* zinc-blende aluminum phosphide (F-43m, cubic), point defect Na_Al, charge state -2: r2SCAN + T-matrix (remark: not checked against measurements; the defect's scattering is probably a little low; a charged defect's resonance can depend on the cell's size) f_res,min from the phonon scattering phase shifts, sharp or broad resonance 2.6 THz